Simulation summary

r²SCAN run on Be3MgSeTe3 (R3m) finished: low-frequency dielectric constant = 8.7
GGA-PBEsol run on RbLiZnS2 (C2/c), +1.5% biaxial strain in the (100) plane finished: low-frequency dielectric constant = 9.8
r2SCAN+D3(BJ) run on MgLu2SnO6 (R-3) finished: low-frequency dielectric constant = 12.5
r²SCAN run on InGaAlPAs2 (Cm) finished: low-frequency dielectric constant = 12.2
GGA-PBEsol run on ZnAl2Se4 (P-42m), +1.5% uniaxial strain along [110] finished: low-frequency dielectric constant = 9.5
r²SCAN run on Li3MoO3F3 (R3), at 1.5 GPa finished: low-frequency dielectric constant = 9.2
r2SCAN+D3(BJ) run on Li2RaSnSe4 (I-42m) finished: low-frequency dielectric constant = 9.3
GGA-PBEsol run on Cd2Si2PAs3 (C2) (remark: doubtful) finished: low-frequency dielectric constant = 15.3
GGA-PBEsol run on Ac2NOBr (P3m1) finished: low-frequency dielectric constant = 12.2
r2SCAN+D3(BJ) run on double perovskite Sr2AlTaO6 (Fm-3m) finished: low-frequency dielectric constant = 22.3 [lab value: static permittivity 12]
r²SCAN run on LiVF6 (C2/m), +2.4% uniaxial strain along [001] (remark: doubtful: two programs disagree under PBEsol) finished: low-frequency dielectric constant = 7.3
r²SCAN run on MgGaAlSeSTe2 (P1), +1% biaxial strain in the (010) plane finished: low-frequency dielectric constant = 8.9
GGA-PBEsol run on K2NaN9 (C2/m) finished: low-frequency dielectric constant = 4.8
r2SCAN+D4 run on Be4SO3 (P-43m) finished: low-frequency dielectric constant = 9.2
GGA-PBEsol run on BaInP (P3m1) (remark: doubtful) finished: low-frequency dielectric constant = 19.7
GGA-PBEsol run on MgBeZn2Se4 (R3m) finished: low-frequency dielectric constant = 9.2